Relaxed structures from a DFT study of Zr on Se's site in free-standing monolayer 2H-WSe2

They can include metastable forms and reference structures, such as a clean host or a free molecule. Learned potentials proposed many of the starting structures, and made any amorphous part.

A slab (Se71W36Zr), relaxed in rev-vdW-DF2:
108
Lattice="19.8263 0 0 -9.9132 17.1701 0 0 0 19" pbc="T T F"
Se 0 1.908 7.617
Se 3.343 1.885 7.759
Se 16.484 1.885 7.761
Se -1.652 4.813 7.761
Se 1.652 4.814 7.76
Se 0 7.662 7.837
Se -8.223 16.194 7.76
Se -4.93 16.201 7.837
Se 4.93 16.201 7.838
Se 8.222 16.194 7.761
Se 6.614 1.913 7.862
Se 9.913 1.912 7.882
Se 13.213 1.913 7.863
Se 4.96 4.771 7.852
Se 8.263 4.771 7.882
Se 11.564 4.771 7.883
Se 14.867 4.771 7.853
Se -3.312 7.632 7.863
Se 3.312 7.632 7.862
Se 6.611 7.632 7.882
Se 9.913 7.631 7.889
Se 13.216 7.632 7.883
Se -4.96 10.491 7.882
Se -1.656 10.5 7.87
Se 1.656 10.5 7.87
Se 4.96 10.491 7.881
Se 8.261 10.491 7.882
Se 11.565 10.491 7.882
Se -6.612 13.348 7.862
Se -3.3 13.348 7.87
Se 3.3 13.348 7.87
Se 6.611 13.348 7.863
Se 0 13.354 7.876
Se 9.913 13.351 7.853
Se -1.644 16.216 7.87
Se 1.644 16.216 7.87
W 0 0.064 9.362
W -1.596 2.829 9.363
W 1.598 2.83 9.361
W 3.296 0.005 9.462
W 6.606 0.002 9.537
W 13.221 0.002 9.538
W 16.53 0.005 9.463
W 4.924 2.856 9.513
W 14.903 2.855 9.514
W -3.282 5.697 9.514
W 0 5.714 9.463
W 3.283 5.698 9.513
W -1.652 8.581 9.538
W 1.652 8.581 9.538
W -8.272 14.34 9.513
W -4.96 14.31 9.538
W 4.96 14.31 9.538
W 8.272 14.34 9.514
W 9.913 0 9.557
W 8.254 2.861 9.559
W 11.573 2.861 9.56
W 6.601 5.719 9.555
W 9.913 5.722 9.567
W 13.226 5.719 9.556
W -4.952 8.579 9.56
W 4.952 8.579 9.559
W 8.26 8.586 9.567
W 11.566 8.586 9.568
W -3.305 11.446 9.557
W 0 11.444 9.554
W 3.305 11.446 9.557
W -6.612 11.453 9.56
W 6.612 11.453 9.56
W 9.913 11.456 9.555
W -1.654 14.31 9.554
W 1.654 14.31 9.554
Se 3.185 1.895 11.154
Se 6.568 1.91 11.216
Se 9.913 1.908 11.239
Se 13.258 1.909 11.217
Se 16.642 1.895 11.155
Se -1.581 4.672 11.155
Se 1.582 4.672 11.154
Se 4.924 4.751 11.208
Se 8.251 4.765 11.242
Se 11.576 4.765 11.242
Se 14.902 4.751 11.209
Se -3.286 7.595 11.217
Se 0 7.593 11.191
Se 3.286 7.595 11.216
Se 6.6 7.624 11.242
Se 9.913 7.631 11.249
Se 13.226 7.624 11.242
Se -4.957 10.493 11.239
Se -1.651 10.481 11.232
Se 1.651 10.481 11.232
Se 4.957 10.493 11.238
Se 8.263 10.504 11.242
Se 11.564 10.504 11.242
Se -6.631 13.389 11.217
Se -3.314 13.361 11.232
Se 0 13.354 11.234
Se 3.314 13.361 11.232
Se 6.631 13.388 11.217
Se 9.913 13.392 11.208
Se -4.989 16.235 11.19
Se -1.663 16.221 11.232
Se 1.662 16.221 11.232
Se 4.989 16.235 11.191
Se -8.31 16.326 11.155
Se 8.31 16.326 11.155
Zr 0.002 1.908 11.383

A slab (Se71W36Zr, charge -1, net moment 1 μB), relaxed in rev-vdW-DF2:
108
Lattice="19.8263 0 0 -9.9132 17.1701 0 0 0 19" pbc="T T F"
Se 0.014 1.916 7.613
Se 3.352 1.888 7.757
Se 16.496 1.88 7.774
Se -1.653 4.812 7.762
Se 1.659 4.82 7.756
Se 4.961 4.772 7.848
Se 0 7.662 7.838
Se -8.224 16.194 7.762
Se -4.93 16.201 7.839
Se 4.91 16.189 7.809
Se 8.224 16.207 7.774
Se 6.618 1.913 7.865
Se 9.916 1.908 7.886
Se 13.219 1.913 7.866
Se 8.266 4.773 7.888
Se 11.566 4.768 7.886
Se 14.867 4.773 7.857
Se -3.311 7.634 7.867
Se 3.314 7.637 7.865
Se 6.614 7.634 7.888
Se 9.917 7.633 7.895
Se 13.218 7.636 7.885
Se -4.963 10.49 7.879
Se -1.655 10.503 7.876
Se 1.656 10.499 7.868
Se 4.959 10.495 7.886
Se 8.26 10.495 7.887
Se 11.57 10.491 7.886
Se -6.61 13.348 7.868
Se -3.297 13.348 7.877
Se 9.915 13.35 7.858
Se 0.001 13.356 7.878
Se 3.301 13.352 7.869
Se 6.614 13.354 7.867
Se -1.645 16.216 7.868
Se 1.648 16.214 7.869
W 0.013 0.084 9.369
W -1.572 2.83 9.369
W 1.608 2.836 9.355
W 3.293 0.004 9.465
W 6.608 0 9.54
W 4.929 2.861 9.513
W 14.908 2.856 9.515
W -3.28 5.7 9.514
W -0.002 5.712 9.464
W 3.29 5.7 9.513
W -1.652 8.583 9.54
W 1.652 8.584 9.539
W -8.269 14.342 9.516
W -4.958 14.31 9.541
W 4.956 14.322 9.538
W 8.275 14.345 9.516
W 6.566 17.146 9.466
W 3.316 17.163 9.537
W 8.256 2.861 9.562
W 11.577 2.858 9.563
W 6.595 5.716 9.557
W 9.921 5.724 9.572
W 13.222 5.721 9.559
W -4.951 8.586 9.564
W 4.954 8.581 9.562
W 8.265 8.591 9.572
W 11.569 8.587 9.573
W -3.315 11.441 9.561
W 0.009 11.447 9.556
W 3.298 11.449 9.559
W -6.605 11.451 9.565
W 6.611 11.459 9.563
W 9.914 11.452 9.56
W -1.648 14.316 9.557
W 1.656 14.31 9.555
W -0.001 17.163 9.559
Se 16.652 1.882 11.144
Se 8.304 16.342 11.145
Se 3.191 1.899 11.156
Se 6.571 1.909 11.217
Se 9.915 1.904 11.239
Se 13.265 1.906 11.217
Se -1.576 4.664 11.158
Se 1.588 4.676 11.155
Se 14.905 4.75 11.209
Se 4.924 4.751 11.213
Se 8.253 4.767 11.242
Se 11.579 4.761 11.247
Se -3.283 7.596 11.218
Se 0 7.593 11.192
Se 3.286 7.598 11.216
Se 6.602 7.625 11.242
Se 13.229 7.628 11.248
Se -4.958 10.492 11.25
Se -1.649 10.484 11.231
Se 1.652 10.48 11.237
Se 4.954 10.496 11.239
Se 8.261 10.509 11.247
Se 11.569 10.504 11.249
Se -6.629 13.39 11.219
Se -3.31 13.361 11.232
Se 0.003 13.356 11.236
Se 3.315 13.365 11.235
Se 6.631 13.396 11.217
Se 9.914 13.395 11.211
Se -4.989 16.236 11.193
Se -1.663 16.223 11.238
Se 1.667 16.22 11.235
Se 4.969 16.224 11.217
Se -8.314 16.335 11.159
Se 9.915 7.632 11.253
Zr 0.051 1.935 11.387

A slab (Se71W36Zr, charge -2), relaxed in rev-vdW-DF2:
108
Lattice="19.8263 0 0 -9.9132 17.1701 0 0 0 19" pbc="T T F"
Se 0.036 1.929 7.616
Se 4.871 16.167 7.725
Se 16.519 1.845 7.825
Se 3.359 1.891 7.772
Se -1.66 4.827 7.756
Se 1.665 4.825 7.772
Se -8.215 16.181 7.755
Se 8.205 16.245 7.824
Se 6.623 1.911 7.886
Se 9.918 1.905 7.907
Se 13.232 1.899 7.89
Se 4.963 4.774 7.871
Se 8.268 4.77 7.912
Se 11.573 4.756 7.916
Se 14.868 4.758 7.872
Se -3.313 7.632 7.886
Se 3.314 7.642 7.887
Se 6.613 7.637 7.912
Se 9.916 7.633 7.917
Se 13.217 7.634 7.906
Se -0.001 7.66 7.859
Se -4.963 10.489 7.9
Se -1.656 10.503 7.898
Se 1.653 10.501 7.891
Se 4.956 10.499 7.907
Se 8.253 10.506 7.916
Se 11.567 10.491 7.906
Se -6.612 13.346 7.885
Se -3.298 13.346 7.897
Se 0.002 13.355 7.899
Se 3.307 13.358 7.907
Se 6.608 13.371 7.89
Se 9.902 13.358 7.871
Se -4.932 16.201 7.858
Se -1.645 16.213 7.89
Se 1.657 16.217 7.907
W 0.062 0.102 9.375
W 1.613 2.839 9.369
W -1.534 2.864 9.375
W 4.934 2.86 9.533
W 14.917 2.85 9.536
W -3.284 5.693 9.53
W -0.014 5.704 9.476
W 3.291 5.705 9.533
W -8.277 14.342 9.529
W 8.275 14.355 9.536
W 6.419 17.06 9.5
W -6.633 17.167 9.476
W 11.577 2.837 9.588
W 8.258 2.858 9.585
W 6.595 5.716 9.58
W 9.921 5.723 9.595
W 13.234 5.718 9.58
W -4.952 8.584 9.584
W -1.654 8.582 9.559
W 1.649 8.585 9.561
W 4.952 8.585 9.586
W 8.265 8.592 9.595
W 11.566 8.586 9.594
W -3.317 11.44 9.582
W 0.004 11.448 9.58
W 3.297 11.438 9.585
W -6.608 11.451 9.583
W 6.593 11.469 9.588
W 9.916 11.464 9.579
W -4.96 14.308 9.558
W -1.649 14.311 9.58
W 1.647 14.306 9.582
W 4.956 14.397 9.562
W 3.38 17.125 9.562
W -3.306 17.167 9.56
W -0.011 17.167 9.585
Se 16.676 1.852 11.133
Se 8.29 16.377 11.133
Se 3.191 1.897 11.172
Se 6.572 1.906 11.239
Se 13.278 1.895 11.242
Se -1.584 4.669 11.184
Se 1.587 4.677 11.172
Se 14.91 4.738 11.233
Se 4.923 4.75 11.233
Se -3.285 7.59 11.235
Se -0.003 7.585 11.206
Se 3.285 7.6 11.239
Se -6.634 13.392 11.235
Se 3.323 13.371 11.248
Se 6.628 13.413 11.242
Se 9.906 13.406 11.232
Se -4.998 16.237 11.205
Se 1.676 16.224 11.248
Se -8.314 16.325 11.183
Se 9.915 1.901 11.268
Se 8.254 4.764 11.264
Se 11.587 4.752 11.262
Se 6.601 7.627 11.264
Se 9.915 7.633 11.275
Se 13.23 7.626 11.269
Se -4.961 10.491 11.268
Se -1.653 10.481 11.253
Se 1.647 10.479 11.262
Se 4.952 10.498 11.268
Se 8.257 10.521 11.262
Se 11.567 10.506 11.268
Se -3.315 13.36 11.252
Se 0 13.355 11.263
Se -1.667 16.219 11.262
Zr 0.042 1.933 11.384
Se 4.932 16.202 11.357
